Computed values

PBEsol gives MnIr3Al2 [P-3m1] a net magnetization of 0.7 Bohr magnetons per atom.

r²SCAN gives DyIrSi3 [I4mm] (-2% uniaxial strain along [100]) (remark: doubtful: the cells may be in different spin or electronic states, so their differences needn't come from the stated change) a net magnetization of 0.9 Bohr magnetons per atom.